Calculated properties

Crystal & Case & Theory & Remark & Net Rh growth per cycle (100 °C) [atoms/nm²] & Net Rh growth per cycle (200 °C) [atoms/nm²] & Net Rh growth per cycle (300 °C) [atoms/nm²] & Net Rh growth per cycle (400 °C) [atoms/nm²] \\
\hline
two-step rhodium thermal ALD on a Rh(100) substrate with a Rh(hfacac)(CO)$_{2}$–O$_{3}$ pulse sequence & doses: 10 Pa for 2 s then 100 Pa for 10 s, with 5 s purges, hfac: hexafluoroacetylacetonate & a mean-field microkinetic model on optB88-vdW//rev-vdW-DF2 (worse than guessing on published processes) & this model missed its lab check; depends on steps whose barriers are unknown; the model has no sink for the precursor's carbon, so any that stays limits growth; saturation is unsure, as dense layers rebuild the surface; no growth of Rh, with solid RhO2 favoured; that may be false, as this functional puts deposition too far uphill & 0.00 & 0.00 & 0.00 & 0.00 \\